## SSe3Zn4(11-20) slab [No. 156], 3.9 Å slab
PBEsol results
E_surf: 0.33 J/m²

## HfZr2TiSe8 [P3m1]
GW (G0W0@r2SCAN) results
calculated widest gap in the density of states around EF: 0.702 eV
calculated HOMO-LUMO energy gap ΔEHL: 0.702 eV

## CeCs2I6 [No. 164]
SevenNet-l3i5 (machine-learned potential) results
average volume per atom: 54.5 Å^3/atom

## AlB2-type chromium diboride
PBEsol results
formation energy per atom: -0.37 eV per atom
measured: formation enthalpy = -129.8 kJ/mol (hexagonal)

## BaCaGe2Ni4 [No. 187], Pt_Ni (6-fold site), site fraction 1/16
r²SCAN results
cell parameter a: 4.116 Å
lattice constant c: 10.47 Å
mean dopant–neighbour distance over the 6 closest atoms: 2.531 Å
relative variation of the volume per atom: 1.232 %

## AuO2Y(10-10) slab [No. 194], 12.2 Å slab
MACE-MPA-0+D3(BJ) (machine-learned potential) results
E_surf: 1.03 J/m²

## CaIrRhSn2(1 0 0) slab [No. 129], 4.4 Å slab
PBEsol results
work function φ: 3.89 eV

## wolframite-type magnesium molybdate [No. 13], Sc_Mg, site fraction 1/4
PBEsol results
total magnetization of the cell: 1 μ_B
maximum spin magnetic moment on a single atom: 0.320 μ_B

## Ti2NiSi2 [P4/mbm]
HSE06 results
formation energy per atom: -0.79 eV per atom

## AgY5 [No. 123]
HSEsol results
mean density of states in a window of roughly ±0.4 eV centred on EF: 1.199 states/eV per atom

## BaOSb2Sr3 [No. 107]
LDA results
calculated lowest direct bandgap: 0.743 eV

## Ti2PdSi2 [C2/m]
HSE06 results
mean density of states in a window of roughly ±0.4 eV centred on EF: 0.434 states/eV per atom

## Sr5Ca [Pmmn], Zr substituting for Ca, 1 in 4
PBEsol results
maximum spin magnetic moment on a single atom: 2.168 μ_B

## Ga3InS4 [No. 8]
HSE06+D3(BJ) results
remark: doubtful: it includes the strain energy of another functional's geometry
E_mix (ref. GaS and InS, both P63/mmc): 19.57 meV/atom

## Cu2In2Sb [No. 12]
BEEF-vdW results
remark: doubtful: it includes the strain energy of another functional's geometry
formation energy per atom: 0.14 eV per atom

## Al3Ga3In2P8 [No. 6], neutral V_Al (site 1 of 3), 32 atoms per supercell, pure elements as reference
r²SCAN results
defect formation energy: 5.11 eV

## Mn4NbTi3 [No. 47], W_Ti (14-fold site), site fraction 1/12
PBEsol results
mean density of states in a window of roughly ±0.4 eV centred on EF: 0.903 states/eV per atom

## AlGe2Ni2Ta [No. 107]
PBEsol results
remark: doubtful: the cell and its end members may not have kept one structure
E_mix (ref. TaNi2Al3 and TaNi2Ge3, both P4/mmm): -18.36 meV/atom

## O8SiTi2Zr(1 0 0) slab [No. 65], 9.5 Å slab
SevenNet-l3i5 (machine-learned potential) results
E_surf: 0.93 J/m²

## AuMgPdPt [No. 47], Cd_Mg, site fraction 1/8
r2SCAN+rVV10 results
mean density of states in a window of roughly ±0.4 eV centred on EF: 0.532 states/eV per atom

## CuMg3Sc4(1 1 0) slab [No. 123], 4.6 Å slab
PBEsol results
mean density of states in a window of roughly ±0.2 eV centred on EF: 1.087 states/eV per atom

## AgMnS4Ti [No. 74], neutral Ti_Mn, 28-atom simulation cell
HSE06 results
mean density of states in a window of roughly ±0.4 eV centred on EF: 0.193 states/eV per atom
electron spin polarization in an energy window around EF: 10.07 %
total magnetization of the cell: 4.804 μ_B
maximum spin magnetic moment on a single atom: 4.116 μ_B

## ScZrS [P4/nmm], Sb substituting for Sc, 1 in 8
HSE06 results
energy of substitution: 1.30 eV

## Si5Sn2(0 0 1) slab [No. 12], 9.2 Å thick hydrogen-passivated film
LDA results
remark: doubtful: it includes the strain energy of another functional's geometry
surface energy referenced to the bulk and molecular H2: 0.352 J/m²

## USbAs [P4/nmm]
PBEsol results
cell parameter a: 4.090 Å
lattice constant c: 8.260 Å
calculated density: 10.45 g/cm3
average nearest-neighbor distance ⟨dNN⟩: 2.952 Å
avg. distance from As to its 12 NNs: 3.155 Å
measured: a = 4.152, c = 8.463 Å (Cu2Sb type, X-ray diffraction), density = 9.9 g/cm³ (Cu2Sb type, X-ray density, X-ray diffraction)

## Co2WSi3 [P-4m2], neutral Co vacancy, 24-atom cell
r²SCAN results
average displacement of first-nearest-neighbor atoms away from the defect site: -0.032 Å
largest displacement of a host atom: 0.250 Å

## GeSSc2 [No. 166], As_S, site fraction 1/7
r²SCAN results
cell parameter a: 3.784 Å
lattice constant c: 19.01 Å
mean dopant–neighbour distance over the 6 closest atoms: 2.707 Å
relative variation of the volume per atom: 0.784 %

## Ga2IrSr2 [No. 12]
PET-OMat-S (machine-learned potential) results
incompressibility: 39 GPa

## C4MoNb2Ti(1 0 0) slab [No. 119], 8.8 Å slab
r²SCAN results
work function φ: 3.71 eV

## La6P5S(0 1 0) slab [No. 12], 18.9 Å slab
HSE06 results
mean density of states in a window of roughly ±0.2 eV centred on EF: 0.217 states/eV per atom

## Ge3Nb4Ti [No. 140]
r²SCAN results
cell parameter a: 10.19 Å
lattice constant c: 5.054 Å
calculated density: 8.066 g/cm3
average nearest-neighbor distance ⟨dNN⟩: 2.642 Å
shortest interatomic contact: 2.527 Å

## AlCuPt2 [No. 47], neutral V_Al, 32 atoms per supercell, pure elements as reference
r²SCAN results
remark: doubtful
defect formation energy: 3.17 eV